{"formula": "β-Si3N4(0001) slab carrying 6.0 OH and 6.0 NH surface groups per nm²", "case": "reaction O-[C3H9Si]* + HfCl4 → O-HfCl3* + [C3H9Si]Cl at a full inhibitor layer of (dimethylamino)trimethylsilane (bound by SiMe3(NMe2) + H* → SiC3H9* + C2H7N; 2.0 per nm²), less one molecule per cell,, surface cell area 1.50 nm², p = 10 Pa", "xc": "transition-state theory on HSE06-D3(BJ)//r2SCAN+rVV10", "remark": "not checked against measurements; the slab has a lower form; with estimated vibrations", "log10 of the net turnover frequency in s⁻¹ at 150 °C, neglecting competing reactions": -28.0, "log10 of the net turnover frequency in s⁻¹ at 250 °C, neglecting competing reactions": -20.1, "log10 of the net turnover frequency in s⁻¹ at 350 °C, neglecting competing reactions": -14.8}
{"formula": "clean Ru(0001)", "case": "reaction MoCl5 → MoCl4* + Cl* at a full inhibitor layer of butylphosphonic acid (bound by BuPO3H2 → PC4H10O3* + ½ H2; 5.7 per nm²), surface cell area 1.57 nm², p = 10 Pa", "xc": "transition-state theory on r2SCAN+rVV10", "remark": "not checked against measurements; each molecule is taken to wait as the bound ion; from a constrained structure, not a true saddle; the adsorbed precursor is ionized, so this holds only at about one per cell; the final products' energy is unknown; the inhibitors move aside, over an unknown barrier; the reference layer relaxed to a lower form; with estimated vibrations", "log10 of the net turnover frequency in s⁻¹ at 250 °C, neglecting competing reactions": -42.3, "log10 of the net turnover frequency in s⁻¹ at 400 °C, neglecting competing reactions": -30.5, "log10 of the net turnover frequency in s⁻¹ at 550 °C, neglecting competing reactions": -24.9}
{"formula": "amorphous Si2N2O substrate exposing 1.7 NH2, 3.4 OH and 3.4 NH sites per square nanometer", "case": "reaction O-H* + Hf(NEtMe)4 → O-Hf(NEtMe)3* + HNEtMe (Hf(NEtMe)4 = tetrakis(ethylmethylamido)hafnium), surface cell area 1.18 nm², p = 10 Pa", "xc": "transition-state theory on rev-vdW-DF2//r2SCAN+rVV10", "remark": "this method missed its lab check on sticking probabilities; an upper limit; crowded by its periodic images; its edge-sharing tetrahedra may be unusually reactive; no saddle was found; one patch of a glass that a learned potential made; the slab has a lower form", "log10 of the net turnover frequency in s⁻¹ at 150 °C, neglecting competing reactions": 4.1, "log10 of the net turnover frequency in s⁻¹ at 250 °C, neglecting competing reactions": 4.1, "log10 of the net turnover frequency in s⁻¹ at 350 °C, neglecting competing reactions": 4.0, "log10 of the net turnover frequency in s⁻¹ at 450 °C, neglecting competing reactions": 4.0}
{"formula": "clean Pt(111)", "case": "reaction Mo(NtBu)2(NMe2)2 → C12H29MoN4* + H* (by C-H scission; Mo(NtBu)2(NMe2)2 = bis(tert-butylimido)bis(dimethylamido)molybdenum), surface cell area 1.07 nm², p = 10 Pa", "xc": "transition-state theory on optB88-vdW//r2SCAN+rVV10", "remark": "r2SCAN+rVV10 missed its lab check on sticking probabilities; its electronic state is in doubt; with estimated vibrations", "log10 of the net turnover frequency in s⁻¹ at 150 °C, neglecting competing reactions": 4.0, "log10 of the net turnover frequency in s⁻¹ at 250 °C, neglecting competing reactions": 4.1, "log10 of the net turnover frequency in s⁻¹ at 350 °C, neglecting competing reactions": 4.1, "log10 of the net turnover frequency in s⁻¹ at 450 °C, neglecting competing reactions": 4.0}
{"formula": "a-SiO2 with an OH site density of 4.1 sites/nm²", "case": "reaction O-H* + Hf(OtBu)4 → O-Hf(OtBu)3* + tBuOH (Hf(OtBu)4 = tetrakis(tert-butoxo)hafnium) at a full inhibitor layer of butylphosphonic acid (bound by BuPO3H2 + OH* → PC4H10O3* + H2O; 3.4 per nm²), less one molecule per cell,, surface cell area 1.45 nm², p = 10 Pa", "xc": "transition-state theory on r2SCAN+rVV10", "remark": "not checked against measurements; from a constrained structure, not a true saddle; one patch of a glass that a learned potential made; the separated products may be too high; the slab has a lower form; with estimated vibrations", "log10 of the net turnover frequency in s⁻¹ at 150 °C, neglecting competing reactions": -17.5, "log10 of the net turnover frequency in s⁻¹ at 250 °C, neglecting competing reactions": -15.7, "log10 of the net turnover frequency in s⁻¹ at 350 °C, neglecting competing reactions": -14.5}
{"formula": "clean Mo(110)", "case": "reaction Mo(MeCp)(CO)2(NO) → O* + C8H7MoNO2* (Mo(MeCp)(CO)2(NO) = dicarbonyl(methylcyclopentadienyl)(nitrosyl)molybdenum), surface cell area 1.12 nm², p = 10 Pa", "xc": "transition-state theory on r2SCAN+rVV10", "remark": "this method missed its lab check on sticking probabilities; the adsorbed molecule has a nearly broken bond", "log10 of the net turnover frequency in s⁻¹ at 150 °C, neglecting competing reactions": 4.2, "log10 of the net turnover frequency in s⁻¹ at 250 °C, neglecting competing reactions": 4.2, "log10 of the net turnover frequency in s⁻¹ at 350 °C, neglecting competing reactions": 4.1, "log10 of the net turnover frequency in s⁻¹ at 450 °C, neglecting competing reactions": 4.1}
{"formula": "a-Al2O3 with an OH site density of 7.2 sites/nm²", "case": "reaction C5H7O2* + H2 → Hacac + H* at a full inhibitor layer of acetylacetone (enol) (bound by Hacac + OH* → C5H7O2* + H2O; 3.6 per nm²), surface cell area 1.11 nm², p = 10 Pa", "xc": "transition-state theory on rev-vdW-DF2//r2SCAN+rVV10", "remark": "r2SCAN+rVV10 missed its lab check on layers' densities and losses; one patch of a glass that a learned potential made; the loss may only thin the layer; the slab has a lower form", "log10 of the net turnover frequency in s⁻¹ at 150 °C, neglecting competing reactions": -18.2, "log10 of the net turnover frequency in s⁻¹ at 250 °C, neglecting competing reactions": -14.2, "log10 of the net turnover frequency in s⁻¹ at 350 °C, neglecting competing reactions": -11.5, "log10 of the net turnover frequency in s⁻¹ at 450 °C, neglecting competing reactions": -9.6}
{"formula": "a-HfO2 with an OH site density of 6.7 sites/nm²", "case": "reaction C6H5S* + H2O → PhSH + OH* at a full inhibitor layer of benzenethiol (bound by PhSH + OH* → C6H5S* + H2O; 4.2 per nm²), surface cell area 1.19 nm², p = 10 Pa", "xc": "transition-state theory on HSE06-D3(BJ)//r2SCAN+rVV10", "remark": "r2SCAN+rVV10 missed its lab check on layers' densities and losses; a higher saddle may lie on the way; an unconfirmed saddle; one patch of a glass that a learned potential made; the loss may only thin the layer; the top comes before the co-reactant splits; with estimated vibrations", "log10 of the net turnover frequency in s⁻¹ at 150 °C, neglecting competing reactions": -2.0, "log10 of the net turnover frequency in s⁻¹ at 250 °C, neglecting competing reactions": -1.0, "log10 of the net turnover frequency in s⁻¹ at 350 °C, neglecting competing reactions": -0.3, "log10 of the net turnover frequency in s⁻¹ at 450 °C, neglecting competing reactions": 0.3}
{"formula": "bare W(110)", "case": "reaction HfCp2Cl2 → Hf(C5H5)2Cl* + Cl* (HfCp2Cl2 = dichlorobis(cyclopentadienyl)hafnium) at a full inhibitor layer of acetic acid (bound by AcOH → C2H3O2* + ½ H2; 7.4 per nm²), less one molecule per cell,, 1.48 nm² cell, gas at 10 Pa", "xc": "transition-state theory on rev-vdW-DF2//r2SCAN+rVV10", "remark": "not checked against measurements; a product has no bond to the surface, and might desorb; from a constrained structure, not a true saddle; its electronic state is in doubt; the inhibitors move aside, over an unknown barrier; the product can fall back, so it assumes a further step that takes 1 s; with estimated vibrations", "log10 of the net turnover frequency in s⁻¹ at 150 °C, neglecting competing reactions": -21.7, "log10 of the net turnover frequency in s⁻¹ at 250 °C, neglecting competing reactions": -20.3, "log10 of the net turnover frequency in s⁻¹ at 350 °C, neglecting competing reactions": -19.4}
{"formula": "hydroxylated monoclinic ZrO2(-111) with 4.5 bridging OH nm⁻²", "case": "reaction O-H* + Zr(NMe2)4 → O-Zr(NMe2)3* + HNMe2 (Zr(NMe2)4 = tetrakis(dimethylamido)zirconium) at a full inhibitor layer of (dimethylamino)trimethylsilane (bound by SiMe3(NMe2) + H* → SiC3H9* + C2H7N; 3.0 per nm²), surface cell area 1.33 nm², p = 10 Pa", "xc": "transition-state theory on rev-vdW-DF2//r2SCAN+rVV10", "remark": "not checked against measurements; a higher saddle may lie on the way; no saddle was found; the products lie above the transition state; with estimated vibrations", "log10 of the net turnover frequency in s⁻¹ at 150 °C, neglecting competing reactions": -46.1, "log10 of the net turnover frequency in s⁻¹ at 250 °C, neglecting competing reactions": -38.7, "log10 of the net turnover frequency in s⁻¹ at 350 °C, neglecting competing reactions": -33.6}
{"formula": "amorphous RuO2 film on Ru(0001) bearing 3.8 OH/nm² (model of the native oxide on Ru)", "case": "reaction O-[C3H9Si]* + Ru(EtCp)2 → O-Ru(EtCp)* + [C3H9Si]EtCp (Ru(EtCp)2 = bis(ethylcyclopentadienyl)ruthenium) at a full inhibitor layer of (dimethylamino)trimethylsilane (bound by SiMe3(NMe2) + H* → SiC3H9* + C2H7N; 2.5 per nm²), less one molecule per cell,, surface cell area 1.57 nm², p = 10 Pa", "xc": "transition-state theory on optB88-vdW//r2SCAN+rVV10", "remark": "not checked against measurements; a structure isn't fully relaxed; from a constrained structure, not a true saddle; its electronic state is in doubt; one patch of a glass that a learned potential made; other bonds change too; the final products' energy is unknown; with estimated vibrations", "log10 of the net turnover frequency in s⁻¹ at 150 °C, neglecting competing reactions": -32.0, "log10 of the net turnover frequency in s⁻¹ at 250 °C, neglecting competing reactions": -26.3, "log10 of the net turnover frequency in s⁻¹ at 350 °C, neglecting competing reactions": -22.3}
{"formula": "H-covered Si0.5Ge0.5(100)-(2×1) in which both atoms of every dimer carry one H each", "case": "reaction Si-H* + SiHCl3 → Si-Cl* + SiH2Cl2, surface cell area 1.22 nm², p = 10 Pa", "xc": "transition-state theory on rev-vdW-DF2//r2SCAN+rVV10", "remark": "this method missed its lab check on sticking probabilities; one random arrangement of the alloy; with estimated vibrations", "log10 of the net turnover frequency in s⁻¹ at 150 °C, neglecting competing reactions": -14.2, "log10 of the net turnover frequency in s⁻¹ at 250 °C, neglecting competing reactions": -11.5, "log10 of the net turnover frequency in s⁻¹ at 350 °C, neglecting competing reactions": -9.6, "log10 of the net turnover frequency in s⁻¹ at 450 °C, neglecting competing reactions": -8.2}